Computed values

Q: What does DFT (r2SCAN) give for an O atom (bonded to 1 In, 1 Ga and 1 Zn; 3.84 Å from the defect) at interstitial H (charge -1; as a hydroxyl; nearest metals Zn at 2.4 Å, Zn at 2.4 Å, Ga at 2.5 Å, In at 2.9 Å and Ga at 2.9 Å) in low-density amorphous InGaZnO$_4$ (5.53 g/cm³) (remark: such values missed their lab check; a learned potential made the glass; metals trap two of the electrons, and in HSE06 such forms are almost never as stable as charge +1; includes a lasting rearrangement of the glass)?
A: The ¹⁷O quadrupole coupling constant (C_Q) is 5.33 MHz and the quadrupolar asymmetry is 0.59.